First-principles data

formula	space group	method	result
KTaI6	F-43m, cubic	r²SCAN+rVV10	nearest neighbours (Ta–I) 2.75 Å; nearest neighbours (K–I) 3.98 Å
aluminum monosulfide	C2/m, monoclinic	r²SCAN+rVV10	nearest neighbours (Al–S) 2.29 Å
Al2SiSe	I-42d, tetragonal	r²SCAN	nearest neighbours (Al–Si) 2.41 Å; nearest neighbours (Al–Se) 2.55 Å
NiScS2	P3m1, trigonal	r²SCAN	nearest neighbours (Ni–S) 2.21 Å; nearest neighbours (Sc–S) 2.54 Å
perovskite SrHfS3	Pnma	r²SCAN	nearest neighbours (Hf–S) 2.43 Å; nearest neighbours (Sr–S) 3.06 Å
InIrO4	I4_1md, tetragonal	r²SCAN	nearest neighbours (Ir–O) 1.91 Å; nearest neighbours (In–O) 2.06 Å
C6H8CuN6O8	P2_1/c, monoclinic	r²SCAN+rVV10	nearest neighbours (N–H) 1.01 Å; nearest neighbours (O–N) 1.25 Å; nearest neighbours (C–O) 1.27 Å; nearest neighbours (C–N) 1.32 Å; nearest neighbours (Cu–O) 1.90 Å
Y4GeBi2	I-42d, tetragonal	r²SCAN+rVV10	nearest neighbours (Y–Ge) 2.88 Å; nearest neighbours (Y–Bi) 3.09 Å
C13H9F4I2NOS	P2_1, monoclinic	r²SCAN+rVV10	nearest neighbours (H–N) 1.02 Å; nearest neighbours (C–H) 1.08 Å; nearest neighbours (C–F) 1.33 Å; nearest neighbours (C–C) 1.38 Å; nearest neighbours (O–S) 1.51 Å; nearest neighbours (C–I) 2.07 Å
Ta2V3Mn	R-3m, rhombohedral	r²SCAN	nearest neighbours (V–Mn) 2.46 Å; nearest neighbours (Ta–V) 2.87 Å
Ba3MnSb2O9	P-3m1, trigonal	r²SCAN+U	nearest neighbours (Sb–O) 1.95 Å; nearest neighbours (Mn–O) 2.16 Å; nearest neighbours (Ba–O) 2.88 Å
HfNiB4	Pbam, orthorhombic	r²SCAN	nearest neighbours (B–B) 1.69 Å; nearest neighbours (Ni–B) 2.16 Å; nearest neighbours (Hf–B) 2.48 Å
FrCoAlF6	Imma, orthorhombic	r²SCAN+U	nearest neighbours (Al–F) 1.80 Å; nearest neighbours (Co–F) 2.01 Å; nearest neighbours (Fr–F) 3.08 Å
Ca2Rh3Ir2B4	Fmmm	r²SCAN	nearest neighbours (Ir–B) 2.10 Å; nearest neighbours (Rh–B) 2.15 Å; nearest neighbours (Ca–B) 2.98 Å
Ba2OsOF6	Cc, monoclinic	r²SCAN	nearest neighbours (Os–O) 1.85 Å; nearest neighbours (Os–F) 2.00 Å; nearest neighbours (Ba–F) 2.61 Å
Sr3LaTe4	Cmmm	r²SCAN+rVV10	nearest neighbours (La–Te) 3.27 Å; nearest neighbours (Sr–Te) 3.30 Å